Simulation summary

| Compound | Case | Functional | Remark | Initial-state Al 2p core-level shift ΔE_B with respect to the perfect crystal for the atom at 1.8 Å from the defect centre [eV] | Initial-state Al 2p core-level shift ΔE_B with respect to the perfect crystal for the atom at 1.9 Å from the defect centre [eV] | Initial-state Al 2p core-level shift ΔE_B with respect to the perfect crystal for the atom at 2.3 Å from the defect centre [eV] | Initial-state Al 2p core-level shift ΔE_B with respect to the perfect crystal for the atom at 2.5 Å from the defect centre [eV] | Initial-state Al 2p core-level shift ΔE_B with respect to the perfect crystal for the atom at 2.7 Å from the defect centre [eV] | Initial-state Al 2p core-level shift ΔE_B with respect to the perfect crystal for the atom at 2.8 Å from the defect centre [eV] |
|---|---|---|---|---|---|---|---|---|---|
| corundum (Al2O3) | native O interstitial, defect charge of 0 | DFT-r2SCAN | such values missed their lab check, which had only other elements | 0.21 | 0.18 | 0.21 | 0.18 | 0.14 | 0.10 |